reaction Rh(acac)(CO)2* → Rh(CH3C(O)CHC(CH2)O)(CO)2* + H* on Rh(111) precovered with 6.4 CH3 per nm², 1.57 nm² cell, acac: acetylacetonate / optB88-vdW//rev-vdW-DF2 (remark: the same calculation in rev-vdW-DF2 missed its lab check on clean surfaces' barriers; the barrier may be too high, as the path starts above the reactants' lowest state) / transition-state energy relative to the adsorbed reactant: 1.46 eV / transition-state energy referenced to the vapor-phase reactant: -1.34 eV / E_TS(covered) − E_TS(clean), both relative to the gas phase: 1.50 eV
the reactant complex of the gas-phase ligand exchange RhF6 + Si2H6 → RhHF5 + SiH3SiH2F, quartet / PW6B95-D3(BJ)//ωB97X-D3(BJ) (remark: not checked against measurements) / relative enthalpy at 298 K (vs. separated reactants): -233.5 kJ/mol
V_O defect in the TiN(001)–a-Ta2O5–TiN(001) sandwich, interface #1, 5.1 Å from the electrode's outermost atomic layer, in amorphous Ta2O5, CN = 3 (Ta), 8.6×10¹³/cm² / LAK (remark: one site in one model; the oxide holds a little charge at the Fermi level; another charge is nearly as low) / equilibrium defect charge state at the electrode's Fermi level: 1 e
Ge dangling bond with two Ge back bonds and one O back bond near the Ge(001)/Al2O3 interface after H addition, 0.8 Å beneath the top (001) surface of Ge in contact with Al2O3, interface 1 / DFT-HSE06 (remark: one site in one model; a lower structure may be missing; not checked against measurements) / energy gained on binding H from an interstitial site 6.8 Å deep in the Ge (positive if bound), with E_F at the Ge valence-band maximum: 2.07 eV / binding energy with respect to the hydrogen interstitial 6.8 Å deep in the germanium (positive when bound) for a Fermi level in the middle of the germanium band gap: 2.17 eV / binding energy relative to interstitial H at a depth of 6.8 Å in the Ge (positive if bound) with the Fermi level at the Ge conduction band minimum: 1.54 eV
alpha-quartz SiO2 (space group P3221), Cd on Si's site, in its lowest form at each charge / DFT-HSE06 (remark: a doubtful state; depends on the cell's size; not checked against measurements) / P_min (q = 0), lowest principal value of the elastic dipole tensor P_ij (P > 0 for expansion): -21.3 eV / intermediate principal elastic dipole component, charge 0 (sign convention: positive = expansive): 1.6 eV / largest principal value of the elastic dipole tensor in charge state 0 (positive for lattice expansion): 15.2 eV
amorphous In-Zn oxide (In:Zn = 1:1), O atom (bonded to 1 In and 2 Zn; 3.63 Å from the defect) at an O vacancy (charge +2; the missing O was bonded to 1 In and 3 Zn; nearest metals Zn at 1.9 Å, In at 2.1 Å, Zn at 2.2 Å, Zn at 3.1 Å and Zn at 3.2 Å) / HSE06 on r2SCAN geometries (remark: such values missed their lab check; a learned potential made the glass) / electric quadrupole coupling constant C_Q of the O-17 nucleus: 4.00 MHz
barium palladium arsenide BaPdAs (space group P-6m2), r²SCAN geometry / DFT-HSE06 (remark: without dispersion, so weakly bound layers or chains may lie too far apart) / areal ballistic conductance for transport normal to the (0001) plane: 0.0892 ×10¹⁵ S/m² / areal ballistic conductance for transport normal to the (10-10) plane: 0.472 ×10¹⁵ S/m² / areal ballistic conductance for transport normal to the (11-20) plane: 0.480 ×10¹⁵ S/m² / areal ballistic conductance for transport normal to the (10-11) plane: 0.378 ×10¹⁵ S/m²
face-centered cubic Ag, substitutional Fe atom / DFT-r2SCAN (remark: a doubtful electronic state; the same calculation in PBEsol missed its lab check) / principal value of the isotropic elastic dipole tensor, P (positive = expansive): -2.2 eV
Si-substituted GaAs (F-43m, 3.7% Si occupancy on the Ga site, 8.1×10²⁰ cm⁻³), neutral dopants arranged periodically, fixed undoped r2SCAN cell, without spin-orbit interaction / DFT-r2SCAN (remark: not checked against measurements; the sampled k-points may miss some valleys) / penetration of the Fermi level into the conduction band: 0.780 eV
the aqueous conversion of [VO2Cl2]⁻ (tetrahedral, singlet) to [VO2Cl2(H2O)]⁻ (trigonal bipyramidal, singlet), balanced by liquid water / LC-ωPBE-D3(BJ)/SMD//B3LYP-D4 with no outer waters (remark: not checked against measurements) / ΔG°(25 °C): 27.8 kJ/mol
α-Al2O3 (space group R-3c), He(i) migration, path: the lowest for long-range travel, charge 0 / DFT-r2SCAN (remark: not checked against measurements) / minimum eigenvalue of ΔP_ij = P_ij(saddle) − ⟨P_ij(ground state)⟩, averaged over orientations, P being the elastic dipole tensor (positive for expansion): -1.9 eV / intermediate principal value of the saddle-point elastic dipole tensor relative to the orientation-averaged ground state (positive = expansive): 4.8 eV / largest principal value of the saddle-point elastic dipole tensor relative to the orientationally averaged ground-state dipole tensor (positive for lattice expansion): 10.1 eV
vacancy of P beside a vacancy of P in the same plane in free-standing monolayer phosphorene / r2SCAN+rVV10 / stable charge state at midgap Fermi level: 0.00 e